{"compound": "m-HfO2 (011) slab in vacuum (P21/c, 8 cation layers)", "system": "with 3 × (O replaced by NH) on each face per 37 Å² cell", "method": "r²SCAN on r²SCAN+rVV10 geometries", "remark": "not checked against measurements", "surface energy (mean of both faces, relative to the crystal and free NH3 and H2O at 0 K) [J/m2]": 2.99, "energy relative to the bulk monoclinic (P21/c) phase and free NH3 and H2O at 0 K [meV per cation]": 869.6, "energy change from the bare film (per O replaced by NH, taking up NH3 and giving off H2O, negative if favorable) [eV]": 0.960}